First-principles data

Q: What does PBEsol+D3(BJ) give for Sn3GeSe8 (C2) (remark: doubtful: it includes the strain energy of another functional's geometry)?
A: The energy of mixing from GeSe2 and SnSe2 in the I-42d structure is 1.918 meV/atom.